We ran RPBE//rev-vdW-DF2 on the reaction N(CH3)2* + HI* → HN(CH3)2* + I* on Mo(110) (remark: not checked against measurements) and found that its reaction energy for separately adsorbed reactants and products is -1.89 eV.

When the reaction Ni(cyclo[CCHCHCHCH])(Cp)* → Ni(Cp)* + cyclo[CCHCHCHCH]* on Ni(111) is calculated with rev-vdW-DF2 (remark: this method puts whole depositions too far uphill), the reaction energy for separately adsorbed reactants and products is 0.74 eV.

When conversion of the ring species cyclo[C(CH)CHCHCHCH]* to cyclo[C(C)CHCHCHCH]* with release of H* onto Ru(0001) is calculated with RPBE//rev-vdW-DF2 (remark: not checked against measurements), the reaction energy for separately adsorbed reactants and products is -0.23 eV.

When the reaction O-H* + Si2H6 → O-SiH3* + SiH4 on amorphous SiO2 surface with an OH density of 4.1 nm⁻² (simulation cell cross-section 1.45 nm²) is calculated with ωB97M-V//r²SCAN+rVV10 (remark: not checked against measurements; one patch of a glass that a learned potential made; the slab has a lower form), the reaction energy between isolated reactants and isolated products is -1.21 eV.

We ran optB88-vdW//rev-vdW-DF2 on the loss of one O atom from adsorbed OSiO to the Rh(211) surface, leaving SiO* and O* (remark: not checked against measurements) and found that its reaction energy for separately adsorbed reactants and products is 0.30 eV.

When the reaction MoCp2H2 → C10H11Mo* + H* (by C-H scission, with further changes of bonds; MoCp2H2 = bis(cyclopentadienyl)dihydridomolybdenum) on bare C54-TiSi2(001) (1.57 nm² cell) is calculated with optB88-vdW//r²SCAN+rVV10 (remark: not checked against measurements; other bonds change too; the slab has a lower form), the energy of the adsorbed products relative to the separated reactants is -2.44 eV.

When the reaction 2 CH3SO3* → C2H6SO3* + SO3* at a full inhibitor layer of methanesulfonic acid (bound by MeSO3H → CH3SO3* + ½ H2; 5.4 per nm²) on bare Cu(111) surface (simulation cell cross-section 1.48 nm²) is calculated with optB88-vdW//r²SCAN+rVV10 (remark: r2SCAN+rVV10 missed its lab check on layers' densities and losses; other bonds change too; the products may lie far above their lowest places), the ΔE_rxn to the adsorbed products is 0.86 eV.

We ran RPBE//r²SCAN+rVV10 on the reaction Cl* + H* → HCl (ligand's removal by adsorbed hydrogen; following HCl → Cl* + H*) on bare W(110) (1.13 nm² cell) (remark: not checked against measurements) and found that its reaction energy to the separated products is 2.05 eV, its reaction energy with products still adsorbed is 2.14 eV and its desorption energy of the gaseous product is -0.09 eV.

When the etch step (*Si)2(*SiCl)Si• + IF5(g) → (*Si)2(*SiCl)SiF + IF4(g) (the dangling bond taking F from IF5) on Cl-terminated Si(100)-(2×1), one Cl per dimer atom (1.18 nm^2 surface supercell) is calculated with HSE06-D3(BJ)//r²SCAN+rVV10 with a ωB97M-V cluster correction (remark: not checked against measurements; its electronic state is in doubt), the reaction energy from the separated reactants to the adsorbed products, before desorption is -2.18 eV and the product desorption energy is 0.36 eV.

When the reaction Me-amd* → CH3NC(CH3)NCH2* + H* on Ir(111) (Me-amd: N,N'-dimethylacetamidinate) is calculated with optB88-vdW//rev-vdW-DF2 (remark: not checked against measurements), the reaction energy for separately adsorbed reactants and products is -0.25 eV.

We ran HSE06-D3(BJ)//r²SCAN+rVV10 on the reaction triazole → C2H2N3* + H* (by N-H scission; triazole = 1,2,4-triazole) on amorphous HfO2 surface with an OH density of 6.7 nm⁻² (simulation cell cross-section 1.19 nm²) (remark: not checked against measurements; one patch of a glass that a learned potential made) and found that its energy of the adsorbed products relative to the separated reactants is -1.18 eV.

We ran r²SCAN+rVV10//rev-vdW-DF2 on the elementary step Rh(CH2CHCH2)* → Rh* + CH2CHCH2* on the Al/Rh-terminated RhAl(110) slab (remark: this method puts whole depositions too far uphill) and found that its reaction energy for separately adsorbed reactants and products is 0.32 eV.

We ran RPBE//rev-vdW-DF2 on the reaction Ti(N(CH3)2)2Cp(NH)* + H* → Ti(N(CH3)2)Cp(NH)* + HN(CH3)2* on N/Ti-terminated TiN(100) (remark: this method puts whole depositions too far uphill) and found that its reaction energy for separately adsorbed reactants and products is -1.68 eV.

When N(CH3)2 transfer from adsorbed Al(N(CH3)2)2F to the Al-terminated Al3Ta(110) surface to leave adsorbed Al(N(CH3)2)F is calculated with r²SCAN+rVV10//rev-vdW-DF2 (remark: this method puts whole depositions too far uphill), the reaction energy for separately adsorbed reactants and products is 0.58 eV.

When the reaction Ni(CH2CHCH2)(Cp)* → Ni(CH2CHCH2)* + (Cp)* on Ni-terminated δ-Ni2Si(100) (axes b < a < c) is calculated with optB88-vdW//rev-vdW-DF2 (remark: this method puts whole depositions too far uphill), the reaction energy for separately adsorbed reactants and products is -0.08 eV.

When W(C6H6)2* → W(C6H6)* + C6H6* on Si-terminated tetragonal WSi2(112) is calculated with optB88-vdW//rev-vdW-DF2 (remark: this method puts whole depositions too far uphill), the reaction energy for separately adsorbed reactants and products is -3.41 eV.

When loss of hydrogen to the surface, cyclo[CH2CH2CH2CH2CH2]* → cyclo[CH2CH2CH2CH2CH]* + H*, on Ru/Si-terminated CsCl-type RuSi(110) is calculated with optB88-vdW//rev-vdW-DF2 (remark: not checked against measurements), the reaction energy for separately adsorbed reactants and products is 0.53 eV.

When cleavage of CH2CHC* into CH2* and CHC* on PtSi(011) terminated by Si (axis convention b < a < c) is calculated with r²SCAN+rVV10//rev-vdW-DF2 (remark: not checked against measurements), the reaction energy for separately adsorbed reactants and products is 0.75 eV.

When the dissociation of adsorbed CHNH into adsorbed CNH and H on Mo/Si-terminated tetragonal MoSi2(110) is calculated with RPBE//rev-vdW-DF2 (remark: not checked against measurements), the reaction energy for separately adsorbed reactants and products is 0.89 eV.

When the reaction Rh(CH2CHCH2)3(a) → Rh(CH2CHCH2)2(CH2CCH2)(a) + H(a) on RhSi(011) in the MnP structure with Si termination (axes b < a < c) is calculated with RPBE//rev-vdW-DF2 (remark: this method puts whole depositions too far uphill), the reaction energy for separately adsorbed reactants and products is -0.26 eV.

When SiClF3(ads) → SiClF2(ads) + F(ads) on Si-terminated IrSi(011) (axes b < a < c) is calculated with rev-vdW-DF2 (remark: not checked against measurements), the reaction energy for separately adsorbed reactants and products is -1.44 eV.

When the reaction H* + H* → H2(g) (recombinative desorption) at two bonded surface atoms (Ge-H and Ge-H) on H-passivated Ge(110) (periodic surface cell, 1.36 nm²) is calculated with rev-vdW-DF2//r²SCAN+rVV10 (remark: not checked against measurements), the reaction energy to the separated products is 0.95 eV, the reaction energy with products still adsorbed is 0.90 eV and the desorption energy of the gaseous product is 0.05 eV.

When breakdown of CCC already adsorbed on Si-terminated NbSi2(10-12) into C2* and adsorbed C is calculated with r²SCAN+rVV10//rev-vdW-DF2 (remark: not checked against measurements; the surface itself rearranges), the reaction energy for separately adsorbed reactants and products is 0.91 eV.